First-principles data

Measurements on ZnSiAs2 (I-42d) find a refractive index of 3.19 (chalcopyrite, at 10600 nm).
Task: estimate the HSE06 with independent particles, at long wavelengths result for chalcopyrite ZnSiAs2 (wavelength: 445).
Answer: static refractive index (HSE06, independent-particle approximation) 3.09 and zero-frequency IPA birefringence from the HSE06 band structure 0.018

Q: What does HSE06 with independent particles, at long wavelengths give for Ca2SnSe4 (space group Cmmm) (wavelength: 589)?
A: The static refractive index (HSE06, independent-particle approximation) is 2.45 and the zero-frequency IPA birefringence from the HSE06 band structure is 0.124.